Simulation summary

Within r²SCAN+rVV10, AlB2N3 in P63/mcm is found to have a volume of 11.0 Å³ per atom.
KLi2Sb in Pmmn was studied in HSE06, where its volume equals 27.5 Å³ per atom.
NiS6F2 in P-1 was studied in rev-vdW-DF2, where its volume equals 18.6 Å³ per atom.
Sc3S2 in R-3c was studied in SevenNet-0 (machine-learned potential), where its volume equals 20.3 Å³ per atom.
AgMnO2 in C2/m was studied in PET-OMat-S (machine-learned potential) (remark: not the ground state), where its volume equals 13.2 Å³ per atom.
tetragonal Ta3NbSn8 in P422 was studied in PBEsol, where its volume equals 21.8 Å³ per atom.
Within r2SCAN, monoclinic Mg4HgPbSe4Te2 in Cm is found to have a volume of 30.7 Å³ per atom.
tetragonal MgSc4Ag in P4/mmm was studied in PBEsol, where its volume equals 22.2 Å³ per atom.
Within PET-MAD-S 1.6 (machine-learned potential), orthorhombic Ag5AuGe2 in Amm2 is found to have a volume of 17.4 Å³ per atom.
Within PET-OMat-S (machine-learned potential), orthorhombic CdZn2Te3 in Cmc21 is found to have a volume of 31.6 Å³ per atom.
Within PET-OMat-S (machine-learned potential), monoclinic Ag2Au6InSb in C2 is found to have a volume of 19.1 Å³ per atom.
trigonal Zr3RuZn2 in P-3m1 was studied in MACE-MPA-0 (machine-learned potential), where its volume equals 18.2 Å³ per atom.